Calculated properties

NbRu2Ti (P4/mmm, #123) by PBEsol (remark: without LO-TO splitting) → highest Γ-point phonon frequency 295 cm-1
B2 AgMg, at 2.5 GPa by LDA (remark: without LO-TO splitting) → highest Γ-point phonon frequency 228 cm-1
L10 NiCu (P4/mmm) by r2SCAN (remark: without LO-TO splitting) → highest Γ-point phonon frequency 287 cm-1
CHfN3V3 (P4mm, #99) by GFN1-xTB (tight binding) (remark: without LO-TO splitting) → highest Γ-point phonon frequency 653 cm-1
Ta3NbC4 (Pm-3m) by r2SCAN (remark: without LO-TO splitting) → highest Γ-point phonon frequency 604 cm-1
alpha-Zr (P63/mmc) by PBE (remark: without LO-TO splitting) → highest Γ-point phonon frequency 150 cm-1
RuSbTa (F-43m, #216), on the lattice of ZrRuSb by PET-OMAD-S (machine-learned potential) (remark: without LO-TO splitting) → highest Γ-point phonon frequency 185 cm-1
NaHF2 (sodium acid fluoride) (R-3m, #166), at 4 GPa by PBEsol (remark: without LO-TO splitting) → highest Γ-point phonon frequency 1842 cm-1 [measured: NaHF2 (R-3m) at ambient pressure: highest zone-centre phonon = 1500 cm⁻¹ (A2u, HF2 asymmetric stretch, broad band, vibrational and neutron spectroscopy)]